{"compound": "rhombohedral ordered Mg0.5Zn0.5O", "space_group": "R-3m, no. 166", "system": "chlorine incorporated on the oxygen sublattice, under -3% of biaxial strain in the (0001) plane ({111} on the underlying cubic axes), 1 in 14", "method": "r²SCAN", "calculated maximum bandgap in the neighbourhood of the Fermi energy [eV]": 3.168, "calculated energy of the lowest unoccupied state relative to the highest occupied state [eV]": 0.000, "observed": "Mg0.5Zn0.5O (alloy): band gap 4.5 eV (film)"}
{"compound": "monoclinic ordered Zr0.5Ti0.5Se2", "space_group": "P2/m, no. 10", "system": "freestanding sheet, 1 layer", "method": "vdW-DF-C09", "remark": "doubtful: it includes the strain energy of another functional's geometry", "cleavage energy [J m⁻²]": 0.46}